{"compound": "BiTeBr", "space_group": "P3m1", "method": "r2SCAN meta-GGA", "ε_∞": 8.95}
{"compound": "NbOI2", "space_group": "P-1", "method": "r2SCAN meta-GGA", "ε_∞": 6.95}
{"compound": "LuTiTaO6", "space_group": "P3", "method": "HSE06 hybrid DFT", "ε_∞": 4.34, "frequency of the lowest Γ-point optical mode [cm-1]": 46, "highest optical phonon frequency for q → 0 including the nonanalytic term [cm-1]": 781}
{"compound": "BiRbS2", "space_group": "R-3m", "method": "r2SCAN meta-GGA", "ε_∞": 6.87}
{"compound": "SnCuHoCl6", "space_group": "P3", "method": "r2SCAN meta-GGA", "ε_∞": 3.75, "frequency of the lowest Γ-point optical mode [cm-1]": 44, "highest optical phonon frequency for q → 0 including the nonanalytic term [cm-1]": 289, "average frequency ω_avg of the polar lattice vibrations [cm-1]": 94}
{"compound": "AuHS", "space_group": "C2/m", "method": "r2SCAN meta-GGA", "ε_∞": 5.45}
{"compound": "CdNaP", "space_group": "P6_3/mmc", "method": "r2SCAN meta-GGA", "ε_∞": 9.85}
{"compound": "InIrVLi", "space_group": "F-43m", "method": "r2SCAN meta-GGA", "ε_∞": 33.38, "frequency of the lowest Γ-point optical mode [cm-1]": 167, "highest optical phonon frequency for q → 0 including the nonanalytic term [cm-1]": 414}